First-principles data

With DD-r²SCAN, we obtain for the vacancy-zinc pair (VP–ZnGa) in gallium(III) phosphide (most stable geometry for each charge state) (remark: not checked against measurements) a transition level above valence band (0/-1) of 1.50 eV, a pressure coefficient of the transition level's height above the valence band (0/-1) of -25 meV/GPa and a pressure coefficient of the transition level's depth below the conduction band (0/-1) of 7 meV/GPa.

With r²SCAN+rVV10, we obtain for monolayer AlInSe2Te in the α-In2Se3 structure (bottom to top: Se-Al-Te-In-Se) (top-tetrahedral reversed form strained to the lattice of the bottom-tetrahedral polar form) (remark: not checked against measurements) an energy relative to the polar form of -17.90 meV per 5-atom cell and an electrostatic potential step (vacuum above minus below) of 1.293 V.

Calculations on a Zn atom (in C2H5Zn; bonded to C, and to O of the surface) of the adsorbed product of the step O-H* + ZnEt2 → O-ZnEt* + C2H6 on (0001) surface of β-Si3N4 with OH and NH coverages of 6.0 and 6.0 nm⁻² (surface coverage 0.67 nm⁻²) with r²SCAN ΔSCF on r²SCAN+rVV10 geometries (remark: its lab check passed, but had no case like this; the surface is metastable, as it has a lower form; its calibration, in a metal, may not carry over; the product may have lower forms) yield a core-level Zn 2p3/2 binding energy (from the vacuum level of the adsorbate-free surface, calibrated to one measured line) of 1028.55 eV.

With HSE06 on r²SCAN geometries, we obtain for an In atom (bonded to 6 O; to 5 O without the defect; 3.70 Å from the defect) at an O vacancy holding one H (charge +1; as H on metal; the missing O was bonded to 4 In and 1 Zn; nearest metals Zn at 2.1 Å, In at 2.3 Å, In at 2.3 Å, In at 2.5 Å and In at 2.7 Å) in a-In-Zn-O (cation ratio In:Zn = 2:1) (remark: such values missed their lab check, which had only other elements; a learned potential made the glass) a quadrupole coupling C_Q of ¹¹⁵In of 134 MHz.

Calculations on an O atom (neighbours In at 2.09 Å (which has 6 O), In at 2.10 Å (5 O), In at 2.11 Å (6 O)) in amorphous mixed oxide of indium, gallium and zinc in the atomic proportions 4:1:1 (pristine, quenched model 5) with r²SCAN ΔSCF (remark: not checked against measurements; a learned potential made the glass) yield a core-level O 1s binding-energy shift (relative to its element's mean in the defect-free film) of -0.39 eV.

With ωB97M-V//r²SCAN+rVV10, we obtain for the reaction Zn(CH3)2(g) → ZnCH3* + CH3* (dissociative adsorption; ZnCH3 goes to the As atom and CH3 to the Ga atom) at two top atoms that face each other across a trough (bare Ga and bare As) on adsorbate-free GaAs(110) (surface supercell of 1.35 nm²) (remark: r2SCAN+rVV10 missed its lab check on barriers) an activation barrier (from the adsorbed state) of 0.10 eV, a transition-state energy (relative to the separated reactants) of -0.58 eV, a reverse barrier of 0.30 eV and an overall barrier (largest rise from any state to a later one) of 0.10 eV.

Calculations on the reaction GeH4(g) + H* → GeH3* + H2(g) (exchange with a surface group; the molecule's Ge atom gives one of its own H atoms to the leaving group, and takes the surface's) at a surface Sn atom next to Ge on Ge(001) surface with a 2×1 surface unit cell and H termination (surface supercell of 2.56 nm²) with ωB97M-V//r²SCAN+rVV10 with a CCSD(T) cluster correction (remark: not checked against measurements; the path's product lies well above the lowest) yield a reverse barrier (from the adsorbed products) of 1.30 eV.

Calculations on the etch reaction AlF3(s) + CF3COOH(g) → AlF2(CF3COO)(g) + HF(g) of bulk crystalline AlF3 (R-3c) with RPBE//r²SCAN+rVV10 (remark: only r2SCAN+rVV10 has a lab check's verdict) yield an overall reaction energy per atom removed of 1.74 eV.

Calculations on an isolated 1.14 nm thick (110) slab of tungsten disilicide (I4/mmm) (thickness: 5 atomic layers, adsorbate: F (ordered, top side only), coverage: 5.6 atoms/nm²) with PBEsol on rescaled r²SCAN geometries (remark: functionals differ widely on its moments) yield a density of states at the Fermi level (per atom of the conductor) of 0.608 states/(eV atom).

With r²SCAN ΔSCF, we obtain for the vacancy-gallium pair (VN–GaAl) in aluminum nitride (charge +3, atom: Al with 4 N at 1.83 to 2.20 Å and 3 Al at 2.64 Å, 2.6 Å from the defect) (remark: such values missed their lab check, which had only other elements) a core-level Al 2p binding-energy shift (relative to the perfect crystal) of 1.72 eV, an initial-state part of the Al 2p shift (relative to the perfect crystal) of 1.71 eV and a final-state (screening) part of the Al 2p shift (relative to the perfect crystal) of 0.01 eV.

With r²SCAN+rVV10, we obtain for the ligand transfer O* + TiF4 → O-TiF3* + F*, which hands F to a top Ga atom (originally bonded to 3 O) on bare (010) surface of β-Ga2O3 (cell area 1.37 nm²) (remark: the saddle may be that of another motion; the surface is metastable, as it has a lower form) a zero-point correction to the activation barrier (from the adsorbed state) of -0.01 eV and a zero-point correction to the transition-state energy (relative to the separated reactants) of 0.05 eV.

With r²SCAN+rVV10, we obtain for one Cl2 molecule in amorphous GeSe2 (at one cell's lowest site, centred 3.47 Å from the nearest atom of the undisturbed glass, closest contact Cl to Se 2.85 Å) (remark: not checked against measurements; a learned potential made the glass; for the intact gas, which may also react with the glass) a solution energy (from the free gas, negative if bound) of -0.60 eV and a zero-point correction to the solution energy of 0.02 eV.

With PBEsol on HSE06 geometries, we obtain for the nitrogen-aluminum pair (NO–AlSi) in zircon-type hafnium orthosilicate (charge +1, spin 1/2, about C1 symmetry, nucleus: Si with 4 O at 1.60 to 1.75 Å, 2.55 Å from the atom with the most spin) (remark: this charge is never the stable one) a net spin on the atom (in its Voronoi cell) of 0.011 electrons.

With r2SCAN meta-GGA, we obtain for an O atom (bonded to 3 Ga; 2.46 Å from the defect) at interstitial H (charge -1; as a hydroxyl; nearest metals Ga at 2.3 Å, Ga at 2.4 Å, Ga at 2.6 Å, Ga at 3.0 Å and In at 3.3 Å) in a-In-Ga-O (cation ratio In:Ga = 1:2) (remark: not checked against measurements; a learned potential made the glass; metals trap two of the electrons, and in HSE06 such forms are almost never as stable as charge +1; without the cell's charged background, about 0.2 eV higher per unit of positive charge; with the core hole its sign may differ) an initial-state O 1s binding-energy shift (relative to its element's mean in the defect-free film) of 0.12 eV and an initial-state O 1s binding-energy shift (relative to the same atom without the defect) of -0.08 eV.

With DFT (PBEsol), we obtain for phosphorus in an interstitial position (P_i) in cuprite dicopper oxide (most stable configuration on the diffusion path) (remark: a rival form or path lies close; not checked against measurements) a relaxation volume (charge +1, Fermi level at the valence band top) of 10.9 Å³ and a relaxation volume (charge +1, Fermi level at the conduction band bottom) of 13.8 Å³.

With r2SCAN meta-GGA, we obtain for Au at the Σ13 symmetric tilt grain boundary of bcc Mo with boundary plane (510) and tilt axis [001] (most favorable segregation site, 1 solute per 0.76 nm²) a shortest Au-Mo distance from the solute of 2.91 Å, a Bader charge of the Au solute of -0.97 e and a Voronoi volume of the Au solute of 19.5 Å³.

Calculations on a shorted capacitor of polar (Pca21) Hf0.5Zr0.5O2 (001) on Ti-ended TiN(111) and under Pd(111) (8 cation planes thick, ordered alloy, rock-salt TiN and fcc Pd strained to fit the film, abrupt single-domain model, polarization counted from cubic fluorite, polarized toward the top interface) with TASK on r²SCAN+rVV10 geometries (remark: the same calculation in HSE06 missed its lab check; the top electrode is strained by up to 5.4%) yield an electron barrier (interface that the polarization points away from) of 1.52 eV, an electron barrier (interface that the polarization points toward) of 3.89 eV, a hole barrier (interface that the polarization points away from) of 3.90 eV and a hole barrier (interface that the polarization points toward) of 1.53 eV.

Calculations on gaseous Sn(OH)(Me-amd) (name: (N,N'-dimethylacetamidinato)(hydroxo)tin) with binary-encounter-Bethe (BEB) theory on G0W0 levels//ωB97X-D3(BJ) (remark: not checked against measurements) yield an electron energy at the peak of the ionization cross section of 72 eV.

Calculations on the third transition state in the aqueous cleavage of the W-O bond of WO2(OH)-OWO2OH (a cluster model of WO3) by two HF (3 further explicit waters, etchant at 1 mol/L, its parts already together, a path on which the metal first binds the new group; at this point: W-O breaks) with B3LYP-D4/C-PCM yield a W-O distance (bond to the leaving group) of 3.256 Å and a magnitude of the imaginary frequency of 62 cm-1.

With r2SCAN meta-GGA, we obtain for the hafnium-chlorine pair (HfZr–ClO) in monoclinic zirconium oxide (defect charge +1, O site with CN = 3, host d(O–Zr) = 2.05–2.16 Å) a Bader charge of O (one atom 3.2 Å from the defect's centre) of -1.33 e, a Bader charge of O (mean over 2 atoms 3.4 Å from the defect's centre) of -1.35 e, a Bader charge of O (one atom 3.5 Å from the defect's centre) of -1.35 e, a Bader charge of Zr (one atom 3.5 Å from the defect's centre) of 2.59 e, a Bader charge of O (mean over 2 atoms 3.8 Å from the defect's centre) of -1.30 e and a Bader charge of Zr (one atom 4.4 Å from the defect's centre) of 2.66 e.

With ωB97X-D3(BJ), we obtain for the gas-phase ligand exchange Rh(acac)(cod) + AlCl3 → Rh(cod)Cl + Al(acac)Cl2 (acac: acetylacetonate, cod: 1,5-cyclooctadiene) a transition-state entropy at 298 K and 1 bar (relative to the separated reactants, singlet path, step 1 of 2) of -181.8 J/(mol K) and a zero-point contribution to the transition-state enthalpy (relative to the separated reactants, singlet path, step 1 of 2) of 0.0 kJ/mol.

With harmonic transition-state theory on rev-vdW-DF2, we obtain for the dissociation of adsorbed SiH3CH3 into adsorbed CH3 and SiH3 on Si-terminated CoSi2(111) with 9.9 preadsorbed Cl atoms per nm² (A = 1.12 nm²) (remark: this method missed its lab check on clean surfaces' barriers; the layer has a lower arrangement that the search missed; the surface itself rearranges; may include a further rebuilding of the surface; no saddle, and the path may rise further) a log10 of the reaction probability per collision from the gas (300 °C, if the layer doesn't block it) of -28.2.

With r²SCAN+rVV10, we obtain for atomic N adsorbed on fluorinated wurtzite ZnO(0001), with 5.6 bridging F per nm² (coverage 0.92 per nm²) (remark: the slab has an unscreened polarization field; a bond of the surface opens) a shortest bond from adsorbate N to surface Zn of 1.92 Å and a shortest bond from adsorbate N to surface O of 1.39 Å.

Calculations on a Zn atom (bonded to 4 O at 1.90 to 2.03 Å) (the lower in coupling of 2 such) in amorphous mixed oxide of indium, gallium and zinc in the atomic proportions 1:1:2 (pristine, quenched model 8) with LAK on r²SCAN geometries (remark: such values missed their lab check; a learned potential made the glass) yield a quadrupole coupling C_Q of ⁶⁷Zn of -21.7 MHz.